According to HSE, Re_Ga in Ga3AlP4 (P-43m) (ordered phase of the alloy) has a dNN(Re–P) at q = -1 of 2.30 angstrom and a Re displacement from the ideal lattice site, charge state -1 of 0.10 angstrom.